DFT results

We ran DFT-HSE06 on the (110) surface of MnP-type PdSi [Pnma] (4.4 Å film) and found that its calculated band gap is 0.00 eV. Experiment gives bulk PdSi (B31, Pnma) a band gap of 0 eV (a metal, no gap). When a (001)-oriented TlCO2H surface [Pnna] (5.8 Å slab) is calculated with DFT-r2SCAN, the calculated band gap is 3.13 eV. We ran HSEsol on ordered Cd0.8Hg0.2Se0.4Te0.6 [R3m] and found that its calculated band gap is 0.59 eV. We ran evGW0@r2SCAN on a sheet of AlB3N2P2 [Cm] (1 layer) and found that its calculated band gap is 3.73 eV. We ran DFT-PBEsol on a (11-20)-oriented Ti4GaC2Se surface [P-6m2] (7.8 Å slab) and found that its calculated band gap is 0.00 eV. When ordered Ba0.5Ca0.5TiO3 [Pmm2] is calculated with HISS, the calculated band gap is 4.45 eV. When the (11-20) facet of FeCo2Ni4 intermetallic [R3m] (6.1 Å slab) is calculated with DFT-r2SCAN, the calculated band gap is 0.00 eV. When the (010) facet of cesium palladium antimonide (Cs2PdSb2) [Cmcm] (22.6 Å slab) is calculated with HISS, the calculated band gap is 1.38 eV.